With r2SCAN with spin–orbit coupling, we obtain for C₁₃H₉Cl₂NO₃S (P1̄, #2) a spin splitting of the valence band of 0.00 meV, a k-linear spin-splitting coefficient of the valence band of 0.00 eV Å, a spin-splitting energy ΔE (CB) of 0.00 meV and a conduction-band spin-splitting coefficient α of 0.00 eV Å.

With r²SCAN, we obtain for HfCoNiZn (F4̄3m, #216) an interband imaginary permittivity ε″ at 0.5 eV of 51, an interband imaginary permittivity ε″ at 0.75 eV of 33, an interband imaginary permittivity ε″ at 1 eV of 28, an interband imaginary permittivity ε″ at 1.25 eV of 30, an interband imaginary permittivity ε″ at 1.5 eV of 23 and an interband imaginary permittivity ε″ at 2 eV of 21.